A neutral v_V center in VRbN2 (space group Fd-3m, no. 227) (32-site supercell, all Δμ = 0 relative to the elemental phases) was studied in BEEF-vdW (remark: doubtful), where its defect formation energy equals 10.56 eV.

A neutral Se vacancy (site 2 of 5) in HfPt3S3Se5 (space group Cm) (24-atom cell, from the pure elements) was studied in HSE06+D3(BJ) (remark: doubtful: it includes the strain energy of another functional's geometry), where its defect formation energy equals 2.26 eV.

Within DFT-r2SCAN, a neutral V_Pt center (site 4 of 5) in Al3Pt12Nb (space group P4/mmm, no. 123) (32-site supercell, all Δμ = 0 relative to the elemental phases) is found to have a defect formation energy of 1.61 eV.

Within DFT-PBEsol, a neutral V_N center (site 3 of 5) in WNb6C2N5 (space group P1, no. 1) (28-site supercell, all Δμ = 0 relative to the elemental phases) is found to have a defect formation energy of 4.20 eV.

A neutral V_Ga center (site 3 of 8) in ordered GaP0.125As0.75Sb0.125 (space group Pm, no. 6) (32-site supercell, all Δμ = 0 relative to the elemental phases) was studied in DFT-HSE06 (remark: doubtful: it includes the strain energy of another functional's geometry), where its defect formation energy equals 4.05 eV.

Within rev-vdW-DF2, a neutral V_Bi center in demicheleite-(I) (bismuth thioiodide) (space group Pnma, no. 62) (24-site supercell, all Δμ = 0 relative to the elemental phases) is found to have a defect formation energy of 3.13 eV.

Within SG4, a neutral Si vacancy (next to 1 Ge, 1 Si and 2 Sn) in Sn3Ge3Si (space group Cm) (42-atom cell, from the pure elements) (remark: doubtful: it includes the strain energy of another functional's geometry) is found to have a defect formation energy of 1.41 eV.

Within N12, a neutral Al_Ti center in Al2Mo5Ti (space group P-4m2, no. 115) (32-site supercell, all Δμ = 0 relative to the elemental phases) (remark: doubtful: it includes the strain energy of another functional's geometry) is found to have a defect formation energy of 1.00 eV.

Within MACE-MPA-0 (machine-learned potential), a neutral V_S center (site 1 of 8) in ordered Hg0.125Zn0.875S (space group Cm, no. 8) (32-site supercell, all Δμ = 0 relative to the elemental phases) is found to have a defect formation energy of 3.82 eV.

A neutral Mo_La center in MoLa2O6 (space group P2_1/c, no. 14) (36-site supercell, all Δμ = 0 relative to the elemental phases) was studied in DFT-r2SCAN, where its defect formation energy equals 6.64 eV.

A neutral S_Ga center (next to 1 In and 3 S) in ordered In0.75Ga0.25Se0.875S0.125 (space group P3m1, no. 156) (48-site supercell, all Δμ = 0 relative to the elemental phases) was studied in r2SCAN+D3(BJ), where its defect formation energy equals 1.82 eV.

A neutral V_K center in AuKBr6 (space group P-1, no. 2) (32-site supercell, all Δμ = 0 relative to the elemental phases) was studied in PET-OMat-S (machine-learned potential) (remark: doubtful: it relaxed to a cell whose proportions differ from the given one's by over 8%), where its defect formation energy equals 4.12 eV.

A neutral P interstitial in In4Ga3P2As5 (space group R3m) (42-atom cell, from the pure elements) was studied in DFT (LDA) (remark: doubtful: it includes the strain energy of another functional's geometry), where its defect formation energy equals 1.79 eV.

Within OFR2, a neutral Se_i center in Sc8Se3S4 (space group C2/m, no. 12) (30-site supercell, all Δμ = 0 relative to the elemental phases) (remark: doubtful: it includes the strain energy of another functional's geometry) is found to have a defect formation energy of -3.73 eV.

Within MACE-MPA-0 (machine-learned potential), a neutral V_P center in Ba4GeP (space group P4/mmm, no. 123) (24-site supercell, all Δμ = 0 relative to the elemental phases) is found to have a defect formation energy of 3.21 eV.

A neutral Sc vacancy in ScCoH3 (space group Cmcm) (40-atom cell, from the pure elements) was studied in DFT-r2SCAN (remark: doubtful: it includes the strain energy of another functional's geometry), where its defect formation energy equals 4.47 eV.

A neutral Zn vacancy (next to 3 Se and 1 Te) in Zn3Se2Te (space group C222) (24-atom cell, from the pure elements) was studied in r2SCAN+SOC (remark: doubtful: it includes the strain energy of another functional's geometry), where its defect formation energy equals 3.02 eV.

A neutral Fe-on-Ni antisite in Mn3Fe3PtNi (space group P4mm) (32-atom cell, from the pure elements) was studied in DFT-PBEsol (remark: doubtful), where its defect formation energy equals 0.08 eV.

A neutral Zn vacancy in Mg4Zn3 (space group P6/mmm) (42-atom cell, Zn-rich) was studied in DFT-HSE06 (remark: doubtful: it includes the strain energy of another functional's geometry), where its defect formation energy equals 0.69 eV.

A neutral V_Pt center in Cu9AuPt2 (space group P4/mmm, no. 123) (48-site supercell, all Δμ = 0 relative to the elemental phases) was studied in DFT-PBEsol, where its defect formation energy equals 2.11 eV.

Within DFT-r2SCAN, a neutral O vacancy (site 2 of 2) in Sn3O4 (space group Pbam) (42-atom cell, Sn-rich) is found to have a defect formation energy of 1.65 eV.

A neutral Pd vacancy in CaYRhPd (space group F-43m) (32-atom cell, from the pure elements) was studied in r2SCAN+D3(BJ), where its defect formation energy equals 1.52 eV.

Within AM05, a neutral V_Ti center (8-fold site) in Ga3Nb3Ti7Sb3 (space group P-62m, no. 189) (32-site supercell, all Δμ = 0 relative to the elemental phases) (remark: doubtful: it includes the strain energy of another functional's geometry) is found to have a defect formation energy of 1.93 eV.

A neutral V_Ga center (site 1 of 2) in ordered In0.75Ga0.25Se (space group P1, no. 1) (32-site supercell, all Δμ = 0 relative to the elemental phases) was studied in r2SCAN+D4 (remark: doubtful: it includes the strain energy of another functional's geometry), where its defect formation energy equals 2.66 eV.

A neutral Au_Cu center (next to 2 Ag, 3 Au, 2 Cu and 3 Sn) in Sn2Cu2Au3Ag (space group Pm, no. 6) (32-site supercell, all Δμ = 0 relative to the elemental phases) was studied in PET-OMat-S (machine-learned potential) (remark: doubtful: it relaxed to a cell whose proportions differ from the given one's by over 8%), where its defect formation energy equals -0.13 eV.

A neutral V_Hf center in Fe4TaHf (space group F-43m, no. 216) (24-site supercell, all Δμ = 0 relative to the elemental phases) was studied in DFT-HSE06 (remark: doubtful: it includes the strain energy of another functional's geometry), where its defect formation energy equals 3.78 eV.

A neutral V_Rh center in GaRhMn2 (space group F-43m, no. 216) (32-site supercell, all Δμ = 0 relative to the elemental phases) was studied in PET-OMat-S (machine-learned potential) (remark: not the ground state), where its defect formation energy equals 1.72 eV.

A neutral V_N center (site 1 of 4) in Zr8CN7 (space group P4/mmm, no. 123) (32-site supercell, all Δμ = 0 relative to the elemental phases) was studied in DFT-r2SCAN, where its defect formation energy equals 3.71 eV.

A neutral V_Mg center (next to 1 Cu, 2 Ir, 5 La and 4 Mg) in CuIrLa2Mg4 (space group Amm2, no. 38) (24-site supercell, all Δμ = 0 relative to the elemental phases) was studied in r2SCAN+SOC (remark: doubtful: it includes the strain energy of another functional's geometry), where its defect formation energy equals 1.76 eV.

Within DFT-r2SCAN, a neutral Al-on-Ba antisite in BaAlBO3F2 (space group P63/m) (48-atom cell, from the pure elements) is found to have a defect formation energy of 6.19 eV.

Within DFT (LDA), a neutral V_F center in α-PbO2-type manganous fluoride (F-rich environment, 24 atoms per supercell) (remark: doubtful: it includes the strain energy of another functional's geometry) is found to have a defect formation energy of 6.13 eV.

A neutral Sn-on-Pb antisite (site 2 of 3) in Pb3SnSe2Te2 (space group P4mm) (32-atom cell, from the pure elements) was studied in DFT-HSE06 (remark: doubtful: it includes the strain energy of another functional's geometry), where its defect formation energy equals 0.46 eV.